compound  system  theory  remark  result
amorphous In-Ga-Zn oxide (In:Ga:Zn = 1:3:2)  Zn atom (bonded to 5 O at 1.97 to 2.27 Å), defect-free, quenched sample 6  HSE06 on r2SCAN geometries  such values missed their lab check; a learned potential made the glass  C_Q(⁶⁷Zn) 22.8 MHz
amorphous In-Zn oxide (In:Zn = 2:1)  Zn atom (bonded to 4 O; 3.89 Å from the defect) at an O vacancy with one H 3.3 Å away (charge -1; as H on metal; the missing O was bonded to 3 In and 1 Zn; the metals nearest to the vacant site are In at 1.8 Å, In at 1.9 Å, In at 2.0 Å, In at 3.4 Å and In at 3.5 Å)  r2SCAN  such values missed their lab check; a learned potential made the glass; metals trap two of the electrons, and in HSE06 such forms are almost never as stable as charge +1  C_Q(⁶⁷Zn) -20.9 MHz; EFG tensor asymmetry 0.46
amorphous In-Zn-O with In:Zn = 5:1  Zn atom (bonded to 4 O; 3.55 Å from the defect) at an O vacancy (charge 0; the missing O was bonded to 3 In; nearest metals In at 1.8 Å, In at 1.9 Å, In at 2.2 Å, Zn at 3.4 Å and Zn at 3.5 Å)  r2SCAN  such values missed their lab check; a learned potential made the glass; it may ionize in a larger cell; includes a lasting rearrangement of the glass  C_Q(⁶⁷Zn) 37.7 MHz; EFG tensor asymmetry 0.11
amorphous 2:1:3 indium-gallium-zinc oxide  Zn atom (bonded to 4 O at 1.86 to 2.06 Å), pristine structure from quench run 6  HSE06 on r2SCAN geometries  such values missed their lab check; a learned potential made the glass  C_Q(⁶⁷Zn) -22.7 MHz